Calculated properties

Crystal; Space group; Case; Functional; Volume per atom [Å³ per atom]
VPt2Sb3; P1; -; r2SCAN+rVV10; 20.8
Nb₅Rh₄B₆; Cc; -; r²SCAN; 11.7
TlAgPb2Te2; P3m1; -; r2SCAN+rVV10; 36.8
ZrVGe₂; Pbam; spin-unpolarized; r²SCAN; 16.5